DFT results

Q: What does DFT (PBEsol) give for HfGe2Si3N8 [Cm] (+0.8% [001] uniaxial strain)?
A: The effective mass of electrons is 0.37 mₑ.

Task: estimate the r2SCAN meta-GGA result for SnSiGeO6 [P1] ((001) plane strained biaxially by -4.5%, remaining dimensions unchanged) (remark: doubtful).
Answer: harmonic mean of the directional hole effective masses 4.616 mₑ and elastic strain energy 14.29 meV per atom

Task: estimate the CHGNet 0.3.0 (machine-learned potential) result for Pd3Fe [R-3m].
Answer: average volume per atom 14.7 Å3/atom

Q: What does B3PW91 give for GeSi2 [P-3m1]?
A: The theoretical band gap is 1.58 eV.